At the r²SCAN level, KTiHF6 (space group P1) shows a F 2p PDOS per atom integrated over occupied states of 5.6 and a centroid of the occupied F 2p PDOS (E_VBM = 0) of -1.48 eV. According to r²SCAN, Ni8MgLaB2 (space group P6/mmm, hexagonal) has a Vzz(La) of 1.32 ×10²¹ V/m², a η of the EFG at La of 0.00, a La quadrupolar coupling constant CQ (absolute value) of 6.57 MHz, a highest ν_NQR(La) of 1.41 MHz, a Vzz(Mg) of 0.49 ×10²¹ V/m² and a η of the EFG at Mg of 0.00. According to r2SCAN+U shifted to the HSE06 gap, CrMnCa2O6 (space group P-1, triclinic) has a calculated absorption edge offset above Eg of 0.09 eV, a direct absorption onset at α = 10 μm⁻¹ of 2.23 eV, an optical absorption coefficient for vertical transitions at a wavelength of 589 nm of 3.8 per μm and an ideal solar conversion efficiency of a 0.5 micron thick PV cell without phonon-assisted absorption of 20.1 %. According to r²SCAN, ScY3Se4 (space group Cmmm, orthorhombic) has a real part of the dielectric function at 633 nm of -4.9 and an imaginary permittivity ε″ at 633 nm of 2.2. According to r2SCAN+U, Ac2ZnCrO6 (space group P4/mmm) has a Bader volume averaged over Zn sites of 7.8 Å^3, a Bader volume averaged over Cr sites of 6.5 Å^3, a Bader volume averaged over Ac sites of 19.9 Å^3 and a Bader volume averaged over O sites of 11.6 Å^3. According to r2SCAN+rVV10, C4H12Cl2FeO4 (space group P2_1/c, monoclinic) has a Vzz(Fe) of 16.5 ×10²¹ V/m², a η of the EFG at Fe of 0.24, a Vzz(Cl) of 6.51 ×10²¹ V/m², a η of the EFG at Cl of 0.71, a Cl quadrupolar coupling constant CQ (absolute value) of 12.9 MHz and a highest ν_NQR(Cl) of 6.94 MHz. At the r²SCAN level, Sc2Pt2Zn15 (space group R-3m) shows an average QTAIM charge of Sc of 1.59 e, an average QTAIM charge of Pt of -1.09 e and an average QTAIM charge of Zn of -0.07 e. According to r²SCAN, TlRu2Y3 (space group P4/mmm, tetragonal) has a real part of the dielectric function at 633 nm of -1.6 and an imaginary permittivity ε″ at 633 nm of 14. At the r²SCAN level, Sn6SiO8 (space group F-43m) shows an O 2p PDOS per atom integrated over occupied states of 5.0 and a centroid of the occupied O 2p PDOS (E_VBM = 0) of -4.22 eV. According to r2SCAN+rVV10, Rb2HgTcCl6 (space group C2/m) has a Bader volume averaged over Rb sites of 27.3 Å^3, a Bader volume averaged over Hg sites of 45.6 Å^3, a Bader volume averaged over Tc sites of 12.3 Å^3 and a Bader volume averaged over Cl sites of 30.1 Å^3. At the r²SCAN level, Ga3MgSr2 (space group Fmmm, orthorhombic) shows a ratio of absorption cross-section to particle volume for a small sphere suspended in water at wavelengths of 400 to 700 nm of 23 μm²/μm³ and a ratio of absorption cross-section to particle volume for a small sphere suspended in water at wavelengths of 700 to 1350 nm of 5.0 μm²/μm³. At the r²SCAN level, SnInHf6 (space group Pm-3, cubic) shows a net magnetization of 0.10 μB per atom. At the r2SCAN+rVV10 shifted to the HSE06 gap level, NpOBr2 (space group Cm, monoclinic) shows a long-wavelength index of refraction of 2.21, a high-frequency relative permittivity of 4.88, a refractive index at 589 nm of 2.36, a birefringence in the long-wavelength limit of 0.197, a birefringence (λ = 589 nm) of 0.317 and a direct absorption onset at α = 1 μm⁻¹ of 2.77 eV. At the r2SCAN with spin–orbit coupling level, Cs4HI2Br (space group P2/m, monoclinic) shows a valence-band spin splitting of 0.00 meV, an α (VB spin splitting) of 0.00 eV Å, a spin splitting ΔCB of 0.00 meV and a spin-splitting coefficient αCB of 0.00 eV Å. At the r²SCAN level, GdLiS2 (space group I4_1/amd, tetragonal) shows an electron density-of-states effective mass of 1.9 m₀, an effective density of states for electrons at room temperature of 6.8e+19 per cm³, a gap to the next-higher conduction band in the same spin channel of 0.00 eV, an effective mass of a hole (m*h) of 1.1 m₀, a DOS effective mass m*_DOS (holes) of 1.6 m₀ and a valence-band effective DOS at room temperature of 5e+19 per cm³. According to HSE, potassium pentachlorooxomolybdate(V) (space group I4mm, tetragonal) has a calculated band-gap energy of 2.99 eV. At the GW (G0W0 from HSE06) level, CdCu2GeTe3Se (space group Cm, monoclinic) shows a spectral weight of the quasiparticle peak at the VBM of 0.75 and a CBM quasiparticle weight Z of 0.77. At the r²SCAN level, Al3Pd2RhHf3 (space group P-62m, hexagonal) shows a R(450 nm) of 53 %, a R(550 nm) of 56 %, a R(633 nm) of 58 % and a R(650 nm) of 57 %. At the r²SCAN level, PuScO5 (space group C2/c, monoclinic) shows an energy offset ΔE to the next same-spin valence band of 0.03 eV. According to r2SCAN+rVV10, BiY2 (space group Pnma, orthorhombic) has a Bader volume averaged over Y sites of 22.4 Å^3 and a Bader volume averaged over Bi sites of 43.9 Å^3. According to r2SCAN+rVV10 shifted to the HSE06 gap, Ag2TmErTe4 (space group Cmm2, orthorhombic) has a long-wavelength index of refraction of 3.08, a high-frequency relative permittivity of 9.51, a refractive index at 589 nm of 3.73, a birefringence in the long-wavelength limit of 0.088, a birefringence (λ = 589 nm) of 0.051 and a direct absorption onset at α = 1 μm⁻¹ of 1.95 eV. At the r²SCAN level, Ga3Zn7 (space group C2/m, monoclinic) shows a Fermi-level DOS projected onto Zn 3d orbitals (per eV per Zn atom) of 0.008, a Fermi-level DOS projected onto Ga 4s orbitals (per eV per Ga atom) of 0.058 and a Fermi-level DOS projected onto Ga 4p orbitals (per eV per Ga atom) of 0.33. At the r²SCAN level, Ga2Zn5Ba5 (space group C2/m, monoclinic) shows a Ba 5p PDOS per atom integrated over occupied states of 6.0, a barium 5p band centre (filled states only, Fermi level at zero) of -14.11 eV, a Zn 3d PDOS per atom integrated over occupied states of 10, a zinc 3d band centre (filled states only, Fermi level at zero) of -7.33 eV, a Ga 4s PDOS per atom integrated over occupied states of 1.7 and a gallium 4s band centre (filled states only, Fermi level at zero) of -5.87 eV. At the r²SCAN level, TiW3 (space group P4/mmm) shows a Vzz(Ti) of -0.07 ×10²¹ V/m², a η of the EFG at Ti of 0.00, a Ti quadrupolar coupling constant CQ (absolute value) of 0.416 MHz and a highest ν_NQR(Ti) of 0.089 MHz.